Q: What does TASK give for hydrogen interstitial near the heterointerface of an amorphous HfO2 film on amorphous Al2O3 (amorphous Al2O3 layer, 1.4 Å away from interface 2, bonded to 1 oxygen when the charge is +1 and to 2 hafnium when it is -1) (remark: one site in one model; not converged with the cell's size; its depth differs with its charge; the same calculation in HSE06 missed its lab check)?
A: The trap energy ET − EV for the +1/-1 transition, with respect to the a-HfO2 valence band is 2.84 eV.

Task: estimate the TASK result for oxygen interstitial near the heterointerface of an amorphous HfO2 film on amorphous SiO2 (in amorphous SiO2, 0.7 Å from interface 2, coordinated by 1 Hf and 1 Si in charge state 0 and by 2 Hf and 1 Si in charge state -2) (remark: one site in one model; a metastable level in HSE06; the defect moves or rebonds away from this site; its depth differs with its charge; the same calculation in HSE06 missed its lab check).
Answer: trap energy ET − EV for the 0/-1 transition, with respect to the a-HfO2 valence band 1.40 eV